Computed values

crystal  system  theory  remark  C_Q(¹⁷O) [MHz]
underdense amorphous InGaZnO4 of density 5.24 g/cm³  O atom (bonded to 2 Ga and 1 Zn; 3.50 Å from the defect) at an O vacancy holding one H (charge -1; as H on metal; the missing O was bonded to 1 In and 2 Zn; nearest metals Zn at 1.9 Å, In at 2.4 Å, Zn at 2.8 Å, Ga at 3.2 Å and Ga at 3.4 Å)  LAK on r²SCAN geometries  such values missed their lab check; a learned potential made the glass; metals trap two of the electrons, and in HSE06 such forms are almost never as stable as charge +1  5.47